Calculated properties

Task: estimate the PBEsol result for Ba3SrTaNbO9 (P3m1) (+1% isotropic strain within the (0001) plane).
Answer: volume 15.6 Å³/atom

Task: estimate the HSE06 result for the La-Co-Au-Ga compound LaCoAuGa2 (P4/nmm).
Answer: volume 18.9 Å³/atom

Q: What does rev-vdW-DF2 give for InSc2AlO5 (P3m1)?
A: The volume is 13.2 Å³/atom.

Q: What does rev-vdW-DF2 give for HfPt3S4Se4 (P3m1) (at 1 GPa)?
A: The volume is 20.2 Å³/atom.